## the reaction Si3H8* → SiH3SiH2SiH2* + H* on Si-terminated tetragonal MoSi2(112) precovered with 2.4 (CH3)3CN per nm², 1.65 nm² cell
RPBE//rev-vdW-DF2 results
reverse activation barrier from the separately adsorbed products: 1.66 eV
energy of the transition state relative to the gas-phase reactant: 1.67 eV

## reaction SiH₄* + I* -> SiH₃* + HI* on silicon-terminated Mo₃Si(110) precovered with 5.9 I/nm², 1.35 nm² surface supercell
r2SCAN+rVV10//rev-vdW-DF2 results
remark: the same calculation in rev-vdW-DF2 missed its lab check on clean surfaces' barriers; an adsorbed state may be short-lived
reverse activation barrier from the separately adsorbed products: 0.85 eV

## NH₃* → NH₂* + H* on Ir(111) precovered with 1.9 hfac nm⁻², 1.61 nm² cell, hfac: hexafluoroacetylacetonate
rev-vdW-DF2 results
remark: this method missed its lab check on clean surfaces' barriers; the layer rearranges into a higher form than its reference, and a lower one may exist
reverse activation barrier from the separately adsorbed products: 1.16 eV

## reaction Si3H8* → SiH3SiH2* + SiH3* on Ni-terminated δ-Ni2Si(100) (axes b < a < c) precovered with 2.9 CH2CHCH2 per nm², 1.05 nm² surface supercell
optB88-vdW//rev-vdW-DF2 results
remark: the same calculation in rev-vdW-DF2 missed its lab check on clean surfaces' barriers; the layer rearranges into a higher form than its reference, and a lower one may exist; an adsorbate has partly split
reverse activation barrier from the separately adsorbed products: 1.38 eV

## the reaction H2* → 2 H* on Al/Co-terminated CoAl(110) precovered with 7.7 Cl per nm², 0.91 nm² cell
rev-vdW-DF2 results
remark: this method missed its lab check on clean surfaces' barriers; the program warned about an electronic state
reverse activation barrier from the separately adsorbed products: 2.13 eV
energy of the transition state relative to the gas-phase reactant: 1.14 eV

## the reaction HCOOH* → HCOO* + H* on Mo(321) precovered with 3.0 (CH3)3CN per nm², 1.67 nm² cell
optB88-vdW//rev-vdW-DF2 results
remark: the same calculation in rev-vdW-DF2 missed its lab check on clean surfaces' barriers; the layer rearranges into a higher form than its reference, and a lower one may exist; the layer has a lower arrangement that the search missed; counts from the reactant's rearranged layer; the search may have missed a lower arrangement of the layer
reverse activation barrier from the separately adsorbed products: 2.39 eV

## the reaction Ni(dmap)2* → Ni(dmap)* + dmap* on Ni/Si-terminated NiSi(111) precovered with 13.0 Si per nm², 1.54 nm² cell, dmap: 1-dimethylamino-2-propoxide
rev-vdW-DF2 results
remark: this method missed its lab check on clean surfaces' barriers; the surface itself rearranges; the search may have missed a lower arrangement of the layer
reverse activation barrier from the separately adsorbed products: 3.63 eV